Si3H8* → SiH3SiHSiH3* + H* on the Si-terminated tetragonal MoSi2(112) surface with 2.4 (CH3)3CN/nm² preadsorbed (surface cell area 1.65 nm²) was studied in r2SCAN+rVV10//rev-vdW-DF2 (remark: the same calculation in rev-vdW-DF2 missed its lab check on clean surfaces' barriers; the layer rearranges into a higher form than its reference, and a lower one may exist; the barrier may be too low, as DFT didn't follow the whole path), where its reverse activation barrier from the separately adsorbed products equals 1.88 eV.

Within rev-vdW-DF2, HCOOH* + Cl* → HCOO* + HCl* over Mo(321) at an Cl precoverage of 7.2 per nm² (surface cell area 1.11 nm²) (remark: this method missed its lab check on clean surfaces' barriers; the barrier may be too high, as the path starts above the reactants' lowest state; the layer rearranges into a higher form than its reference, and a lower one may exist) is found to have a reverse activation barrier from the separately adsorbed products of 0.53 eV.

Within optB88-vdW//rev-vdW-DF2, HCOOH* → HCO* + OH* on the Ru(0001) surface with 1.3 (Cp) nm⁻² preadsorbed (surface cell area 1.59 nm²) (remark: the same calculation in rev-vdW-DF2 missed its lab check on clean surfaces' barriers; an adsorbed state may be short-lived) is found to have a reverse activation barrier from the separately adsorbed products of 0.73 eV.

Within RPBE//rev-vdW-DF2, the splitting of adsorbed Si2H6 into adsorbed SiH3SiH2 and one hydrogen adatom on Si-terminated NbSi2(10-12) with silicon predeposited at an areal density of 13.7 atoms/nm² (surface cell area 1.53 nm²) (remark: the layer has a lower arrangement that the search missed) is found to have a reverse activation barrier from the separately adsorbed products of 1.70 eV and an apparent activation barrier, referenced to the gas-phase reactant of 1.03 eV.

the reaction Si3H8* → SiH3SiHSiH3* + H* on Si-terminated Mo3Si(110) precovered with 14.8 F per nm² (1.35 nm² cell) was studied in optB88-vdW//rev-vdW-DF2 (remark: the same calculation in rev-vdW-DF2 missed its lab check on clean surfaces' barriers; the surface itself rearranges; the layer rearranges into a lower form than its reference; counts from the reactant's rearranged layer; may include a further rebuilding of the surface), where its reverse activation barrier from the separately adsorbed products equals 0.97 eV.